DFT results

## ScAlGa (I4/mmm, tetragonal)
GGA-PBEsol results
enthalpy of formation: -0.56 eV/atom

## LaNaS2 (R3m, rhombohedral), constrained to the LaInS2 lattice
GGA-PBEsol results
lowest zone-centre optic mode frequency (negative when imaginary): 56.94 cm⁻¹

## Co4Ni (I4/m)
TM results
density of states N(E) averaged over approximately EF ± 0.4 eV: 1.029 states/eV per atom
spin polarization around the Fermi energy: -69.40 %
max. atomic spin moment ms: 1.734 μB

## Ti2CSn (R-3m)
r²SCAN results
(ρλ)_ab: 9.861 10⁻¹⁶ Ω m²
out-of-plane (c-axis) ρλ product: 19.92 10⁻¹⁶ Ω m²

## CaPtSn2Si (I4mm, tetragonal)
HSE results
C33: 127.1 GPa
C44: 34.18 GPa
νH: 0.330
polycrystalline longitudinal sound velocity: 4.106 km s⁻¹
polycrystalline transverse sound velocity: 2.069 km s⁻¹
Debye temperature ΘD from the average sound velocity: 244.6 K

## ZnV2N4 (Fd-3m, cubic)
MACE-MPA-0 (machine-learned potential) results
average volume per atom: 10.2 Å^3/atom

## 4H-Ge, -1.6% axial strain in the [11-20] direction
SG4 results
lowest zone-centre optic mode frequency (negative when imaginary): 42.57 cm⁻¹

## ordered YTe0.5Se0.5 (R3m, rhombohedral), +1.5% strain along [11-20], no Poisson relaxation
PET-OMat-S (machine-learned potential) results
strain energy Es: 1.851 meV atom⁻¹
stress along the uniaxial loading direction (positive for tension): 1.458 GPa